Calculated properties

rutile tin(IV) oxide, magnesium interstitial (Mg<sub>i</sub>), charge state +2; r2SCAN meta-GGA; on-site IFC of Mg (softest axis): 5.4 eV/Å²; middle eigenvalue of the on-site force-constant matrix of Mg: 13.1 eV/Å²; Mg self-force constant along the stiffest principal axis: 31.9 eV/Å²